{"compound": "(101) surface of α-cristobalite SiO₂ with 4.9 Q³ silanols per nm²", "system": "reaction O-AlMeCl* + NH3 → O-AlMe(NH2)* + HCl (co-reactant's ligand exchange; following O-H* + AlMe2Cl → O-AlMeCl* + CH4; the grafted Al is bonded to one O and one OH of the surface), 1.63 nm² surface cell", "method": "rev-vdW-DF2//r²SCAN+rVV10", "remark": "not checked against measurements; includes a rearrangement of the surface", "adsorption energy E_ads of the reactant (negative = exothermic) [eV]": -1.18}